Simulation summary

At the r2SCAN level, Sc2Mn2RuSn (C2/m) shows a D(E) averaged from about 0.4 eV below to about 0.4 eV above E_F of 0.636 states/eV per atom, a DOS spin polarization near E_F of -27.12 %, a maximum zone-centre vibrational frequency of the computational cell of 261.6 cm-1, a largest atomic spin magnetic moment of 3.838 μB and an alloy formation enthalpy from the P-3m1 parent compounds Sc2Ru3Sn and Sc2Mn3Sn of -20.18 meV atom⁻¹. At the LDA level, chalcopyrite ZnGeSb2 (I-42d, No. 122) (-1.5% biaxial strain in the (001) plane) shows a strain energy of 3.458 meV atom⁻¹ and an average in-plane stress (tensile positive) of -1.390 GPa.